## Rh2PtB2 [Cc, #9]
r2SCAN results
real part ε1 of the complex permittivity for 633 nm light: 0.18
imaginary part of the dielectric function at 633 nm: 15

## Sr2Zn5Al3 [P-4m2, #115]
r2SCAN results
real part ε1 of the complex permittivity for 633 nm light: -6.4
imaginary part of the dielectric function at 633 nm: 22

## CuS2F [C2221, #20]
r2SCAN+rVV10 results
real part ε1 of the complex permittivity for 633 nm light: 0.95
imaginary part of the dielectric function at 633 nm: 15

## SrZrRh [P4/nmm, #129]
r2SCAN results
real part ε1 of the complex permittivity for 633 nm light: 1.0
imaginary part of the dielectric function at 633 nm: 12